DFT results

Crystal & Space group & Case & Method & Result \\
\hline
4H-SnS$_{2}$ & - & +1.8% shear deformation between [0001] and [1$\bar{1}$00] & r2SCAN+D3(BJ) & lowest optical-branch frequency at the BZ center (negative for an imaginary mode) 25.87 cm^-1 \\
Ta$_{2}$Si & P$\bar{3}$m1, trigonal & (10$\bar{1}$0) biaxial strain, ε = -2% & r2SCAN & lowest optical-branch frequency at the BZ center (negative for an imaginary mode) 122.7 cm^-1 \\
CrMo$_{4}$ & R$\bar{3}$m, rhombohedral & - & HISS & lowest optical-branch frequency at the BZ center (negative for an imaginary mode) 225.5 cm^-1 \\
Y$_{2}$CoPtC & P4/mmm, tetragonal & - & PBEsol & lowest optical-branch frequency at the BZ center (negative for an imaginary mode) 17.02 cm^-1 \\
ordered Ga$_{0.2}$Al$_{0.8}$N & Imm2, orthorhombic & - & PET-MAD-S 1.6 (machine-learned potential) & lowest optical-branch frequency at the BZ center (negative for an imaginary mode) 163.8 cm^-1; average lattice thermal conductivity at room temperature 106.6 W m-1 K-1; Tr(κ$_{L}$)/3 at room temperature with zero isotopic mass variance 110.3 W m-1 K-1 \\
Sc$_{2}$AsPSe$_{8}$ & C2, monoclinic & - & rVV10 & lowest optical-branch frequency at the BZ center (negative for an imaginary mode) 37.94 cm^-1 \\
L12 PtCu$_{3}$ & - & (001) biaxial strain, ε = +1.2% & r2SCAN & lowest optical-branch frequency at the BZ center (negative for an imaginary mode) 133.5 cm^-1 \\
CS$_{14}$ & R$\bar{3}$m, rhombohedral & - & r2SCAN+D3(BJ) & lowest optical-branch frequency at the BZ center (negative for an imaginary mode) 33.48 cm^-1 \\
Bi$_{2}$O$_{2}$S & P$\bar{3}$m1, trigonal & - & r2SCAN & lowest optical-branch frequency at the BZ center (negative for an imaginary mode) 66.82 cm^-1 \\
SnWMoS6 & Cm & +2% uniaxial strain along [010], other dimensions held & rVV10 & lowest optical-branch frequency at the BZ center (negative for an imaginary mode) 36.23 cm^-1 \\
Co$_{3}$Al$_{2}$Ge$_{2}$ & Immm, orthorhombic & (100) biaxial strain, ε = +0.5% & PBEsol & lowest optical-branch frequency at the BZ center (negative for an imaginary mode) 107.0 cm^-1 \\
blue gold (AuIn$_{2}$) & - & +1.6% [111] uniaxial strain & PBEsol & lowest optical-branch frequency at the BZ center (negative for an imaginary mode) 114.5 cm^-1 \\